amorphous multicomponent oxide with In, Ga and Zn cations in a mole ratio of 2:1:3, O atom (bonded to 2 In and 2 Zn; to 3 In and 2 Zn without the defect; 2.82 Å from the defect) at an O vacancy holding one H (charge +1; as H on metal; the missing O was bonded to 1 In and 2 Zn; nearest metals Zn at 2.0 Å, Zn at 2.2 Å, In at 2.5 Å, Zn at 3.0 Å and In at 3.1 Å)
functional: HSE06 on r2SCAN geometries
remark: such values missed their lab check; a learned potential made the glass
electric quadrupole coupling constant C_Q of the O-17 nucleus: -2.73 MHz

a-Ga-Zn-O (cation ratio Ga:Zn = 2:1), O atom (bonded to 2 Ga and 1 Zn; 2.76 Å from the defect) (the lower in coupling of 2 such) at an O vacancy (charge 0; the missing O was bonded to 2 Ga and 2 Zn; nearest metals Ga at 1.4 Å, Ga at 1.6 Å, Zn at 2.1 Å, Zn at 2.6 Å and Ga at 3.4 Å)
functional: HSE06 on r2SCAN geometries
remark: such values missed their lab check; a learned potential made the glass
electric quadrupole coupling constant C_Q of the O-17 nucleus: 6.09 MHz

amorphous multicomponent oxide with In, Ga and Zn cations in a mole ratio of 3:1:1, O atom (bonded to 1 In, 1 Ga and 1 Zn at 1.86 to 2.14 Å), sample 1, generated by quenching, no defect introduced
functional: DFT-r2SCAN
remark: such values missed their lab check; a learned potential made the glass
electric quadrupole coupling constant C_Q of the O-17 nucleus: 3.30 MHz
asymmetry parameter of the nuclear quadrupole interaction: 0.88

amorphous In-Ga-Zn oxide (In:Ga:Zn = 2:1:1), O atom (neighbours Ga at 1.89 Å (which has 4 O), In at 2.11 Å (6 O), Zn at 2.14 Å (4 O), In at 2.25 Å (6 O); 3.95 Å from the defect) at an O vacancy (charge +2; the missing O was bonded to 2 In, 1 Ga and 1 Zn; nearest metals Zn at 2.2 Å, Ga at 2.4 Å, In at 2.4 Å, In at 2.6 Å and Zn at 3.5 Å)
functional: DFT-r2SCAN
remark: such values missed their lab check; a learned potential made the glass
electric quadrupole coupling constant C_Q of the O-17 nucleus: -2.56 MHz
asymmetry parameter of the nuclear quadrupole interaction: 0.68

amorphous multicomponent oxide with In, Ga and Zn cations in a mole ratio of 5:1:6, O atom (bonded to 1 In and 3 Zn; 3.84 Å from the defect) at interstitial H (charge +1; as a hydroxyl; nearest metals In at 2.5 Å, In at 2.7 Å, In at 2.7 Å, Zn at 2.8 Å and Zn at 3.0 Å)
functional: DFT-r2SCAN
remark: such values missed their lab check; a learned potential made the glass
electric quadrupole coupling constant C_Q of the O-17 nucleus: -3.20 MHz
asymmetry parameter of the nuclear quadrupole interaction: 0.88

amorphous InGaZnO4 of low density (4.75 g/cm³), O atom (bonded to 1 Ga and 2 Zn; 2.78 Å from the defect) at an O vacancy (charge 0; the missing O was bonded to 1 In and 3 Zn; nearest metals Zn at 1.6 Å, In at 1.6 Å, Zn at 2.3 Å, Zn at 3.0 Å and Zn at 3.1 Å)
functional: LAK on r2SCAN geometries
remark: such values missed their lab check; a learned potential made the glass; includes a lasting rearrangement of the glass
electric quadrupole coupling constant C_Q of the O-17 nucleus: 5.20 MHz

a-In-Ga-O (cation ratio In:Ga = 1:1), O atom (bonded to 2 In and 1 Ga; 3.52 Å from the defect) at an O vacancy (charge 0; the missing O was bonded to 4 In; nearest metals In at 1.7 Å, In at 2.1 Å, In at 2.5 Å, In at 2.6 Å and Ga at 3.8 Å)
functional: HSE06 on r2SCAN geometries
remark: such values missed their lab check; a learned potential made the glass; includes a lasting rearrangement of the glass
electric quadrupole coupling constant C_Q of the O-17 nucleus: 6.01 MHz

amorphous multicomponent oxide with In, Ga and Zn cations in a mole ratio of 1:3:2, O atom (bonded to 3 Ga; 3.94 Å from the defect) at an O vacancy holding two H (charge +2; as one H on metal and a hydroxyl; the missing O was bonded to 1 Ga and 3 Zn; nearest metals Ga at 1.7 Å, Zn at 2.1 Å, Zn at 2.2 Å, Zn at 2.7 Å and Ga at 3.0 Å)
functional: DFT-r2SCAN
remark: such values missed their lab check; a learned potential made the glass; includes a lasting rearrangement of the glass
electric quadrupole coupling constant C_Q of the O-17 nucleus: 3.79 MHz
asymmetry parameter of the nuclear quadrupole interaction: 0.32